At the r2SCAN+rVV10 level, one Ar atom on free-standing graphene with a divacancy whose 4 rim atoms each carry one H shows a ZPE correction to the energy of the transition state for passing through, relative to the free gas of 0.041 eV.